Calculated properties

rev-vdW-DF2 gives the band of the Si-O stretch of OH bonded to Si (mixed with the bend of OH bonded to Si; motion of the slab's own bonds; one mode per cell) at the reacting site after the step O-HfCl3* + H → O-HfCl2* + HCl (earlier: HfCl4 binds at O-H and loses Cl as HCl) on α-cristobalite SiO2(101) with 4.9 single silanols per nm² (1.6 nm² cell) (remark: the product may have lower forms) an average length of the stretching bonds of 1.653 angstrom.